At the PBEsol ΔSCF on r2SCAN geometries level, a Hf atom (bonded to 4 O at 1.94 to 2.16 Å and 1 N at 2.02 Å; 2.0 Å from the defect's centre; 2.9 Å into the monoclinic HfO2(001) from the electrode's outer plane) at an O vacancy (2.0 Å into the monoclinic HfO2(001) from the electrode's outer plane) in a stack of monoclinic HfO2(001) between TaN(001) electrodes (remark: atoms' shifts narrowly missed their lab check; one small model of the interface; the stack has a lower, rebuilt form; atoms move off their sites; a final state screened by an electron from the metal, up to 1 eV under the poorly screened one; the oxide's binding energies are probably too high) shows a Hf 4f XPS binding energy difference (solid vs. Fermi level minus gas-phase HfF₄ vs. vacuum level) of -8.92 eV.